Task: estimate the r2SCAN+rVV10 result for an isolated sheet of Janus PtSSe (5L) (remark: doubtful).
Answer: work function φ 4.48 eV

Task: estimate the PBEsol result for orthorhombic PdPtSi2(100) surface (space group Pmn21) (3.6 Å thick film).
Answer: density of electronic states g(E) within roughly 0.4 eV on either side of the Fermi level 0.571 states/eV per atom

Q: What does PBEsol give for layered CoLiO2(11-20) surface (space group R-3m) (7.0 Å thick film)?
A: The average nearest-neighbour interatomic distance is 1.896 Å, the distance between the top and bottom atomic planes of the slab is 5.484 Å and the minimum interatomic distance is 1.838 Å.

Q: What does HSE06@PBE give for the (110) surface of Li2O (space group Fm-3m) (14.7 Å film)?
A: The electron affinity (EA) is 1.29 eV.